Simulation summary

| Formula | Space group | Functional | Remark | Result |
|---|---|---|---|---|
| lithium barium protactinium selenide (LiBaPaSe3) | P2_1/m | r²SCAN+rVV10 | - | net magnetization 0.31 Bohr magnetons per atom |
| cerium yttrium uranium oxide (CeY2UO8) | Pmmm | r²SCAN | - | atomic volume 12.7 A^3/atom |
| iridium aluminum boride (Ir6Al2B) | Fm-3m | r²SCAN | - | compression modulus 292 GPa |
| Ba-Ag-Bi compound BaAgBi | P-6m2 | r²SCAN+rVV10 | - | volume-specific absorption cross-section σ_abs/V of a small sphere in H₂O (400–700 nm) 13 μm²/μm³; volume-specific absorption cross-section σ_abs/V of a small sphere in H₂O (700–1350 nm) 1.9 μm²/μm³ |
| Y2Ti4Al3C3 | C2/c | r²SCAN | - | mean Y Bader volume 15.1 Å³; mean Ti Bader volume 10.3 Å³; mean Al Bader volume 23.8 Å³; mean C Bader volume 14.7 Å³ |
| Ca-Cu-Zn compound Ca3CuZn8 | R3m | r²SCAN | - | electronic DOS at the Fermi energy 0.37 per eV per atom |
| Pd-Cu-Bi compound Pd15CuBi4 | P4/mmm | r²SCAN | - | atomic volume 16.6 A^3/atom |
| C20H14ClNO4 | P-1 | r²SCAN+rVV10 | - | mean C Bader volume 9.6 Å³; mean H Bader volume 6.4 Å³; mean O Bader volume 15.9 Å³; mean N Bader volume 10.6 Å³; mean Cl Bader volume 28.6 Å³ |
| Hf-Fe-In compound Hf3Fe2In | P4/mmm | r²SCAN | metallic, and in good metals electrons carry most of the heat | Pugh ratio (K/G) 2.17; compressional wave velocity 4.05 km/s; transverse wave speed cT 2.16 km/s; Debye-averaged speed of sound 2.42 km/s; TD 275 K; theoretical minimum κL 0.68 W/(m·K) |
| Zr-V-Mo compound Zr2VMo3 | R-3m | r²SCAN | - | ε2 at 3 eV excluding the intraband (Drude) term 22; ε2 at 5 eV excluding the intraband (Drude) term 14 |
| ZrP2O7 | Pnnm | HSE06 | - | calculated direct gap Eg^dir 6.07 eV; calculated band gap with SOC 6.07 eV |
| ordered Hf0.5Ti0.5F3 | R-3m | r²SCAN+U | - | maximum spin moment within an atomic sphere 1.41 Bohr magnetons |